Simulation summary

C4H12F4O2S2Sn2 (space group P-1), under an applied pressure of 6 GPa; r²SCAN+D3(BJ); calculated VBM–CBM gap 4.15 eV
BaLaS2F (space group P4/nmm), same cell size and shape as BaLaSe2F; HSE06 hybrid DFT; calculated VBM–CBM gap 1.65 eV
Cr4CP3 (space group C2); optB88-vdW; calculated VBM–CBM gap 0.00 eV
Sc5Cu4Al (space group P4/mmm); DFT (PBEsol); calculated VBM–CBM gap 0.00 eV
YCuSTe (space group P21/c), +2.25% [010]/[100] shear strain; HSE06 hybrid DFT; calculated VBM–CBM gap 1.18 eV
NaHg2GaSe3S (space group Cm); evGW0@r²SCAN; calculated VBM–CBM gap 1.24 eV
ScGa2InN4 (space group Pmm2); r2SCAN meta-GGA; calculated VBM–CBM gap 1.64 eV
GdAgO2 (space group P63/mmc); HSE06 hybrid DFT; calculated VBM–CBM gap 3.92 eV
Zr4Pt4SnGeSi2 (space group Pm), -1.2% uniaxial strain along [001]; DFT (PBEsol); calculated VBM–CBM gap 1.14 eV
AlGa3TeSeS2 (space group P1), P1 order with 50% unlike pairs; BEEF-vdW; calculated VBM–CBM gap 1.28 eV
ScTaBi (space group I4/mmm); r2SCAN meta-GGA; calculated VBM–CBM gap 0.00 eV
ferruccite (NaBF4); DFT-LDA; calculated VBM–CBM gap 8.09 eV